[GGA-PBEsol] grain-boundary Ru in fcc Rh, S11 (113)[11̄0] symmetric tilt boundary, A = 0.84 nm² per solute (remark: the same calculation in r2SCAN missed its lab check): segregation energy from a substitutional site in bulk Rh (negative if bound) (most stable site) = -0.01 eV